DFT results

crystal & system & functional & computed band gap (at the transition state) [eV] \\
\hline
wurtzite AlN with Ga on 83.3% of the cation sites & stress-free, one quasi-random Ga40Al8N48 cell, uniform polarization reversal through the layered hexagonal structure & HSE06 on r2SCAN+rVV10 geometries & 3.0 \\